{"formula": "monoclinic Na1 O2 Rb1 Zn1", "sg": "C2/m", "xc": "LDA", "computed band gap [eV]": 1.5}
{"formula": "LiAgAl2Te4", "sg": "I-4", "xc": "mBJ", "computed band gap [eV]": 2.6}